DFT results

Formula, Symmetry, Case, Method, Remark, Magnetic moment per atom [μ_B/atom]
erbium chromite (ErCrO3), Pnma, -, DFT-HSE06, -, 1.20
NpCl4, I41/amd, -, DFT-HSE06, -, 0.60
MnS2O6F2, P-3, -, HISS, -, 0.45
Co-Pt compound CoPt3, -, "(111)-oriented film, ~11 Å thick", PBEsol+SOC, -, 0.69
potassium samarium palladium oxide KSmPdO3, C2/m, "(100)-oriented surface, 6.3-Å-thick slab", DFT-PBEsol, -, 0.83
Hf-Fe-Sn compound Hf2Fe3Sn, P63/mmc, "(10-10)-oriented surface, 8.8-Å-thick slab", MS-B86bl, -, 0.81
manganese gallate (MnGa2O4), C2/m, "(010)-oriented surface, 4.5-Å-thick slab", DFT-PBEsol, not the ground state, 0.70
Co-Pt-Ni compound CoPt3Ni2, Cmmm, "(010)-oriented surface, 5.7-Å-thick slab", WC, -, 0.79